When a PtSSe (S-Pt-Se from the bottom) on HfS2 bilayer sliding from AbC AbC to AbC BcA stacking (registry given bottom first, anions in caps, strained to a shared lattice constant a) is calculated with DFT-LDA (remark: not checked against measurements), the maximum interlayer shear stress for sliding out of AbC AbC stacking is 863 MPa.

We ran LAK on r²SCAN geometries on an O atom (bonded to 3 Ga; 2.68 Å from the defect) at two interstitial H from a split H2 (charge 0; as one H on metal and a hydroxyl; the metals nearest to either H are Zn at 1.7 Å, Zn at 1.7 Å, Zn at 2.3 Å, Ga at 2.4 Å and Ga at 2.6 Å) in a-InGaZnO4 at a low density of 5.53 g/cm³ (remark: such values missed their lab check; a learned potential made the glass) and found that its ¹⁷O QCC (C_Q) is 4.05 MHz.

When one impact of a neutral 50 eV Ar atom on a-SiO2 surface model carrying 1.4 free OH per square nanometre (incident along the normal, aimed at a point 0.1 Å from the highest Si atom, on a line that passes 1.28 Å from O at the top and 1.96 Å from H 0.1 Å above the top, slab at 0 K, depths below the host's highest atom, negative above it) is calculated with r²SCAN molecular dynamics (remark: one trajectory, not a mean; a learned potential made the glass), the instantaneous separation r between the projectile and its nearest neighbour at 32.6 fs is 2.01 Å, the instantaneous separation r between the projectile and its nearest neighbour at 49.2 fs is 2.51 Å, the instantaneous separation r between the projectile and its nearest neighbour at 64.8 fs is 3.08 Å and the instantaneous separation r between the projectile and its nearest neighbour at 79.8 fs is 3.43 Å.

We ran LAK on r²SCAN geometries on an H atom (of a hydroxyl; nearest O at 0.972 and 2.17 Å; its O has Zn at 2.06 Å (which has 4 O), In at 2.21 Å (5 O), In at 2.46 Å (6 O)) at an O vacancy holding two H (charge +2; as one H on metal and a hydroxyl; the missing O was bonded to 3 In; nearest metals In at 2.0 Å, In at 2.1 Å, In at 2.3 Å, Zn at 3.4 Å and In at 3.6 Å) in indium zinc oxide (amorphous, 5 In per 1 Zn) (remark: such values missed their lab check, which had only other elements; a learned potential made the glass) and found that its ²H quadrupole coupling C_Q (eQV_zz/h) is 0.281 MHz and its asymmetry parameter η of the electric field gradient tensor is 0.06.

We ran HSE on Ca on Al's site next to F on O's site in α-Al2O3 in R-3c (charge +2, spin 1, about C1 symmetry, nucleus: O with 3 Al at 1.86 to 1.96 Å, 1 O at 2.13 Å and 1 Ca at 2.14 Å, 2.13 Å from the atom with the most spin, mean of 2 alike) and found that its integrated p spin density inside the atomic PAW sphere is 0.373 electrons.

We ran r²SCAN on a F–P defect pair (F_i–P_N) in wurtzite GaN (total magnetic moment 0 μB for q = +1 and 1 μB for q = 0) (remark: one charge is never the lowest (negative U); one vibration describes it poorly; such barriers missed their lab check, and real ones can be far lower) and found that its height of the crossing point above the initial-state minimum in the configuration coordinate diagram, electron capture at q = +1 is 0.13 eV and its classical hole capture barrier at charge 0 from the configuration coordinate diagram is 0.03 eV.

When O1 Zn1 in #186 (wurtzite phase, strained uniaxially along the (10-10) normal, zero transverse strain) is calculated with GGA-PBEsol (remark: not checked against measurements), the ideal strength with lateral strains fixed at zero (first peak in true stress) is 24.7 GPa and the engineering tensile strain at peak stress is 16.4 %.

When a Ni–Zn defect pair (Ni_i–Zn_Si) in diamond cubic Si (charge -1, spin 1/2, about Cs symmetry, nucleus: Ni with 5 Si at 2.30 to 2.34 Å and 1 Zn at 2.38 Å, part of the defect and with the most spin) is calculated with r²SCAN on HSE06 geometries (remark: transition-metal guests' couplings missed their lab check; much of the isotropic part may be the PAW potential's error; the orbital term is left out, and may be large), the Fermi contact term for ⁶¹Ni is 40.9 MHz.

When the oxygen vacancy with an added chlorine atom near the interface of Al2O3 deposited on Al0.25Ga0.75N(0001) (Al0.25Ga0.75N(0001)/a-Al2O3, Ga face, interface 1, distance 0.8 Å into a-Al2O3) is calculated with r²SCAN (remark: one site in one model; not checked against measurements), the binding energy with respect to atomic Cl (positive = exothermic binding), q = +1 → +1 is 2.99 eV and the E_b vs. free Cl atom (E_F = E_c of Al0.25Ga0.75N, > 0 if bound) is 1.84 eV.

When chlorine substituting for oxygen in amorphous indium gallium zinc oxide (In:Ga:Zn = 4:2:3) (O site originally coordinated by three In atoms at 2.07, 2.10 and 2.17 Å) is calculated with HSE (remark: a learned potential made the glass; not checked against measurements; one site in one model), the Fermi level, counted upwards from the conduction band minimum, at which the ion takes two electrons and parts into a neutral O vacancy and a distant ion (charge +1) is 0.73 eV.

When the reaction Sr(NMe2)* + F* → Sr vacancy + SrF(NMe2)(g) at a top Sr atom (originally bonded to 7 F) on (111) SrF2 surface (surface area of 1.29 nm² per cell) is calculated with r²SCAN+rVV10 (remark: not checked against measurements), the desorption energy of the volatile etch product is 6.26 eV.

When W transport along the (10-13)/[1-210] symmetric tilt grain boundary in hexagonal close-packed Ru is calculated with GGA-PBEsol (remark: the same calculation in r2SCAN missed its lab check), the E_m of the substitutional W–Ru vacancy pair along [1-210] is 1.34 eV and the E_m of the substitutional W–Ru vacancy pair along [30-3-2] is 3.09 eV.